When Ca2ScBiO6 (space group P21/c) is calculated with DFT (PBEsol), the bulk modulus K is 141 GPa. When ordered Ba0.5Sr0.25Ca0.25Te (space group P2/m) is calculated with DFT (r2SCAN), the bulk modulus K is 34 GPa. When TiV2 (space group P63/mmc) is calculated with PET-OMAD-S (machine-learned potential), the bulk modulus K is 144 GPa. We ran DFT (PBEsol) on InGa3N2Sb2 (space group R3m) and found that its bulk modulus K is 72 GPa. We ran SevenNet-l3i5+D3(BJ) (machine-learned potential) on Sr2TeBr2 (space group R-3m) and found that its bulk modulus K is 18 GPa. When Hf2Te3Se3 (space group Pm) is calculated with rVV10, the bulk modulus K is 37 GPa. We ran DFT (r2SCAN) on SrCaSe4 (space group P4/nbm) and found that its bulk modulus K is 48 GPa. We ran hybrid DFT (HSE06) on CuAgAl2S2Te2 (space group P1) and found that its bulk modulus K is 58 GPa.